Calculated properties

crystal & space group & case & method & electronic DOS in a window of about ±0.4 eV centered on the Fermi energy [states/eV per atom] \\
\hline
Sn6MgCa & P4/mmm, #123 & Y_Ca, 1 in 4 & DFT-PBEsol & 0.473 \\
Co7Zr4Ge6 & Im-3m, #229 & - & DFT-HSE06 & 0.445 \\